formula  case  functional  remark  Huang–Rhys factor for lattice relaxation after the charge-state change +2 → +3, evaluated in charge state +3  effective vibrational energy ħΩ of the charge +3 state along the +3/+2 configuration coordinate [meV]  Huang–Rhys factor for lattice relaxation after the charge-state change +3 → +2, evaluated in charge state +2  effective vibrational energy ħΩ of the charge +2 state along the +3/+2 configuration coordinate [meV]  free-to-bound emission linewidth at 0 K (electron capture in charge state +3) [eV]
α-quartz SiO₂  C_{O}-Va_{O} complex, net magnetization 1 μB (q = +3), 0 μB (q = +2), metastable geometry for q = +2  r²SCAN  one charge is never the lowest (negative U); a lower electronic state was found; the pair isn't bound at some charges; an unsure charge correction; one vibration describes it poorly; such values missed their lab check  49  41  61  31  0.53